Simulation summary

Q: What does GGA-PBEsol give for a thin (001)-oriented layer of TiAl2 intermetallic (~12 Å thick, outermost Al replaced by Si)?
A: The density of states within about 0.2 eV of the Fermi energy is 0.522 states/eV per atom.

Task: estimate the GGA-PBEsol result for a thin (11-20)-oriented layer of PdAu intermetallic (~8 Å thick, outermost Au replaced by Cu).
Answer: density of states within about 0.2 eV of the Fermi energy 0.870 states/eV per atom